DFT results

HSE06-D3(BJ)//r2SCAN+rVV10 with a ωB97M-V cluster correction run on α-cristobalite SiO2(101) with 4.9 single silanols per nm², etch step (*NH)2(*O)SiF + HF(g) + HF(g) → (*NH)2SiF2 + *OH + HF(g) (HF breaking the Si-O back bond, with a second HF as the proton's relay; NH in place of two of the site's O neighbours), 1.63 nm² cell (remark: not checked against measurements; a better way to the gas may need less) finished: desorption energy E_des of the volatile product = 0.48 eV
HSE06-D3(BJ)//r2SCAN+rVV10 run on (0001) surface of β-Si3N4 terminated by OH (6.0 nm⁻²) and NH (6.0 nm⁻²), etch step (*N)2Si(OH)2 + H2O(g) + H2O(g) → (*N)Si(OH)3 + *NH + H2O(g) (H2O breaking the Si-N back bond, with a second H2O as the proton's relay; once the site has reacted with 1 H2O; the site also has a dative bond to *NH2), 1.50 nm² cell (remark: not checked against measurements; a better way to the gas may need less; includes the relief of any strain from the step before; the surface is metastable, as it has a lower form) finished: desorption energy E_des of the volatile product = 0.43 eV
RPBE//r2SCAN+rVV10 run on ZrN (100) surface, no adsorbates, etch step *Zr + *NH2 + HCl(g) → *Zr-Cl + NH3(g) (HCl turning NH2 into NH3; once the site has reacted with 2 HCl), 1.36 nm² cell (remark: not checked against measurements; a better way to the gas may need less) finished: desorption energy of the volatile product = 0.96 eV
rev-vdW-DF2//r2SCAN+rVV10 run on fully OH-capped Si(111) (1:1 ratio of OH to top-layer Si), etch step (*Si)3Si(OH) + HF(g) + HF(g) → (*Si)2SiF(OH) + *SiH + HF(g) (HF breaking the Si-Si back bond, with a second HF as the proton's relay), 1.15 nm² cell (remark: not checked against measurements; a better way to the gas may need less) finished: desorption energy E_des of the volatile product = 0.45 eV
r2SCAN+rVV10 run on otherwise clean Si(001)-2×1, reaction CH3* + H* → CH4(g) (recombinative desorption) at facing atoms of two dimer rows (Si-CH3 and Ge-H), 2.36 nm² cell (remark: not checked against measurements; a bare dimer is flat rather than buckled in some state; a structure isn't fully relaxed; includes a rearrangement after desorption) finished: E_des of the gas-phase product = -0.34 eV